Calculated properties

## chalcopyrite lithium gallium selenide
DFT-r2SCAN results
direction-averaged optical dielectric constant: 5.331
long-wavelength index of refraction (isotropic average): 2.309
birefringence (n$_e$ − n$_o$): 0.085

## CsRbZn$_2$P$_2$ (space group P-3m1)
DFT-PBEsol results
remark: doubtful
direction-averaged optical dielectric constant: 8.604
isotropic average of the lattice thermal conductivity tensor at 300 K: 3.410 W m⁻¹ K⁻¹
κ$_{lat}$ ⊥ c at 300 K: 4.440 W m⁻¹ K⁻¹
κ$_L$ along the c axis at 300 K: 1.350 W m⁻¹ K⁻¹
average κ$_L$ at 300 K (isotopically pure): 3.525 W m⁻¹ K⁻¹
long-wavelength index of refraction (isotropic average): 2.933